Computed values

Cd6S5Te (space group C2); Stillinger-Weber (force field); Voigt–Reuss–Hill shear modulus 36.29 GPa; Hill-averaged Young's modulus 89.96 GPa; Poisson's ratio (Voigt–Reuss–Hill average) 0.239; longitudinal wave velocity of the polycrystalline aggregate 4.566 km s⁻¹; speed of sound (shear waves, polycrystal) 2.673 km s⁻¹; θ_D from the mean sound velocity 297.0 K
Hf2Nb7C6 (space group P1); PET-OMAD-S (machine-learned potential); Voigt–Reuss–Hill shear modulus 94.65 GPa; Hill-averaged Young's modulus 245.3 GPa; max. Γ phonon freq. (computed cell) 648.8 1/cm; mixing energy relative to Hf3C2 and Nb3C2 in the R-3m structure -17.58 meV atom⁻¹; Poisson's ratio (Voigt–Reuss–Hill average) 0.296; longitudinal wave velocity of the polycrystalline aggregate 5.976 km s⁻¹
ScPdP (space group Pnma, No. 62); DFT-PBEsol; Voigt–Reuss–Hill shear modulus 81.57 GPa; Hill-averaged Young's modulus 208.1 GPa; Poisson's ratio (Voigt–Reuss–Hill average) 0.276; longitudinal wave velocity of the polycrystalline aggregate 6.321 km s⁻¹; speed of sound (shear waves, polycrystal) 3.518 km s⁻¹; θ_D from the mean sound velocity 469.7 K
TaAsO5 (space group P4/n); SevenNet-l3i5+D3(BJ) (machine-learned potential); Voigt–Reuss–Hill shear modulus 58.24 GPa; Hill-averaged Young's modulus 136.6 GPa; C11 171.3 GPa; C12 -25.87 GPa; C13 43.21 GPa; C33 181.4 GPa